{"compound": "Mo-site Cl substitution at the coincidence interface joining tetragonal MoSi2(110) to Ru(0001)", "system": "1 solute per 1.24 nm², 7:19 surface unit cell match, twist angle 4.2°, Ru strain 1.6% and 1.3%", "method": "DFT (r2SCAN)", "remark": "not checked against measurements; an idealized interface, with no sites tried inside the Ru", "min E_seg vs. substitutional solute in bulk MoSi2 (E_seg < 0: segregation favored) [eV]": -3.20}
{"compound": "substitutional C on an Si site at the coincidence interface between tetragonal MoSi2(110) and O-terminated α-quartz SiO2(0001)", "system": "solute replacing the most open Si atom, one per 1.59 nm², 9:7 surface-cell coincidence, 19° rotation, strain on SiO2 4.4% and 4%", "method": "DFT (r2SCAN)", "remark": "not checked against measurements; an idealized interface, with no sites tried inside the SiO2; the partner has distorted; the solute relaxes over 1 Å off that site", "energy change on moving the solute from a substitutional site in bulk MoSi2 to the segregation site [eV]": -2.29}
{"compound": "Mn substituting for Mo at the coincidence interface of tetragonal MoSi2(110) with Ti(0001)", "system": "one solute atom per 0.71 nm², matched at 4:9 surface cells, rotated by 0.1°, Ti strained by 2.8% and 2.5%", "method": "DFT (PBEsol)", "remark": "not checked against measurements; an idealized interface, with no sites tried inside the Ti", "min E_seg vs. substitutional solute in bulk MoSi2 (E_seg < 0: segregation favored) [eV]": -0.81}
{"compound": "P substituting for Mo at the (103)[010] symmetric tilt grain boundary in C11b MoSi2", "system": "one solute atom per 0.99 nm²", "method": "DFT (PBEsol)", "remark": "not checked against measurements", "min E_seg vs. substitutional solute in bulk MoSi2 (E_seg < 0: segregation favored) [eV]": -1.33}